DFT results

Sc4CP (C2/c); r²SCAN; plasma frequency ω_p 1.70 eV; rms band velocity at the Fermi level 1.94 ×10⁵ m/s; ρλ 35.5 ×10⁻¹⁶ Ω m²; smallest intraband plasma frequency 1.26 eV; Drude plasma energy (maximum over directions) 1.93 eV; ρ_0λ along the best axis 27.7 ×10⁻¹⁶ Ω m²
tetragonal Sr4As2N (I4/mmm, no. 139); r2SCAN+rVV10; plasma frequency ω_p 2.14 eV; rms band velocity at the Fermi level 3.26 ×10⁵ m/s; ρλ 36.7 ×10⁻¹⁶ Ω m²; smallest intraband plasma frequency 1.35 eV; Drude plasma energy (maximum over directions) 2.44 eV; ρ_0λ along the best axis 29.2 ×10⁻¹⁶ Ω m²